AlSiP3 [Pnma]
functional: DFT (r2SCAN)
calculated largest gap near EF: 0.517 eV
calculated energy gap between occupied and unoccupied states: 0.517 eV